Simulation summary

the reaction cod* + O* → cyclo[CH2CH2CHCHCH2CHCHCH]* + OH* on Pt(111), cod: 1,5-cyclooctadiene / optB88-vdW//rev-vdW-DF2 (remark: not checked against measurements) / reaction energy (each species adsorbed separately): -0.24 eV
fluorinated monoclinic HfO2(-111), with 18.3 F per nm², ligand transfer F* + CF3COOH → CF3COO* + HF, which hands CF3COO to a top Hf atom (originally bonded to 5 F and 3 O), 1.31 nm² cell / HSE06-D3(BJ)//r2SCAN+rVV10 (remark: not checked against measurements; the ligand ends on another atom; the starting site has a lower form; the surface is metastable, as it has a lower form) / reaction energy (from the separated reactants to the separated products): -0.42 eV
AlH3Cl* + Cu* → AlH2Cl* + CuH* step on Al/Cu-terminated η2-phase CuAl(001) in the b < c < a axis setting / r2SCAN+rVV10//rev-vdW-DF2 (remark: this method puts whole depositions too far uphill) / reaction energy (each species adsorbed separately): -0.38 eV
surface reaction SiH2I2* → SiHI2* + H* over MnP-structured RhSi(011), Si-terminated, axes b < a < c, with a preadsorbed I density of 8.2 per nm², in-plane cell area 1.58 nm² / optB88-vdW//rev-vdW-DF2 (remark: not checked against measurements; the layer rearranges into a higher form than its reference, and a lower one may exist) / reaction energy (each species adsorbed separately): 1.39 eV
surface reaction [CH3][N]1[Si]2[N]([CH3])[C]12[CH3]* → cyclo[C(CH3)(NCH3)N(CH3)Si]* on the (111) facet of Ni / r2SCAN+rVV10//rev-vdW-DF2 (remark: not checked against measurements; a bond is so stretched that an adsorbate may be little more than its pieces) / reaction energy (each species adsorbed separately): 0.64 eV
reaction Rh(EtCp)* + O* → Rh(cyclo[C(CHCH3)CHCHCHCH])* + OH* on Rh(100) / rev-vdW-DF2 (remark: this method puts whole depositions too far uphill; an adsorbate's ring lies on the surface, and has nearly left its metal) / reaction energy (each species adsorbed separately): -0.64 eV
the reaction CH3NHCH2CH2N(CH3)CH3* → CH3N(CH3)CH2CH2NCH3* + H* on Al-terminated Ni2Al3(10-11) / optB88-vdW//rev-vdW-DF2 (remark: not checked against measurements) / reaction energy (each species adsorbed separately): -0.86 eV
CH3CH2OH* → CH3CHOH* + H* on Ir(111) precovered with 7.8 CO/nm², in-plane cell area 1.03 nm² / optB88-vdW//rev-vdW-DF2 (remark: not checked against measurements; the layer rearranges into a higher form than its reference, and a lower one may exist) / reaction energy (each species adsorbed separately): 0.26 eV
OH-terminated α-cristobalite SiO2(101), 4.9 single SiOH/nm², reaction O-Co(acac)2* + H2O → O-Co(OH)(acac)* + Hacac (co-reactant's ligand exchange; following O-H* + Co(acac)3 → O-Co(acac)2* + Hacac; the grafted Co is bonded to one O and one OH of the surface), A = 1.63 nm² per surface cell / rev-vdW-DF2//r2SCAN+rVV10 (remark: not checked against measurements; a structure isn't fully relaxed; its electronic state is in doubt) / reaction energy (from the separated reactants to the separated products): 1.76 eV / desorption energy of the gaseous product: 1.64 eV
dissociation of HfBr3* into HfBr2* and Br* on the Si-terminated HfSi(210) surface (lattice parameters b < c < a) / r2SCAN+rVV10//rev-vdW-DF2 (remark: this method puts whole depositions too far uphill) / reaction energy (each species adsorbed separately): 0.62 eV
dissociation of adsorbed CH3CHCH2 into adsorbed CH3CCH2 and H on the Si/Ti-terminated Ti5Si3(0001) surface / rev-vdW-DF2 (remark: not checked against measurements; the program warned about an electronic state) / reaction energy (each species adsorbed separately): -1.23 eV
reaction HfH(cyclo[CCHCHCHCH])(NH)* → Hf(cyclo[CCHCHCHCH])(NH)* + H* on Hf/N-terminated HfN(100) / optB88-vdW//rev-vdW-DF2 (remark: this method puts whole depositions too far uphill) / reaction energy (each species adsorbed separately): 0.86 eV
fragmentation of adsorbed CH3N(CH3)CHCH2 into N(CH3)2 and CH2CH adspecies on Al-terminated NiAl(100) / RPBE//rev-vdW-DF2 (remark: not checked against measurements) / reaction energy (each species adsorbed separately): -0.53 eV
amorphous Si3N4 with 4.3 NH2 and 4.3 NH per nm², etch step (*N)3Si(NH2) + HF(g) → (*N)3SiF + NH3(g) (HF replacing NH2, with a neighbouring group of the surface as the proton's relay), at the Si that starts bonded to N at 1.72, N at 1.75, N at 1.77 and N at 1.77 Å, whose 1.72 Å bond breaks, 1.16 nm² cell / HSE06-D3(BJ)//r2SCAN+rVV10 (remark: not checked against measurements; its edge-sharing tetrahedra may be unusually reactive; one patch of a glass that a learned potential made; one site of one small amorphous model; the surface is metastable, as it has a lower form) / reaction energy (from the separated reactants to the separated products): -0.95 eV / reaction energy (from the separated reactants to the adsorbed products, before desorption): -1.19 eV / desorption energy of the gaseous product: 0.24 eV
the reaction CO* → C* + O* on Si/Ti-terminated C54-TiSi2(131) (axes a < b < c) / r2SCAN+rVV10//rev-vdW-DF2 (remark: not checked against measurements; the surface itself rearranges) / reaction energy (each species adsorbed separately): -1.25 eV
elementary step *CH3C(CH2)N → *CH2C(CH2)N + *H on the Ni/Si-terminated (010) facet of NiSi in the cell setting with b < a < c / r2SCAN+rVV10//rev-vdW-DF2 (remark: not checked against measurements) / reaction energy (each species adsorbed separately): -0.26 eV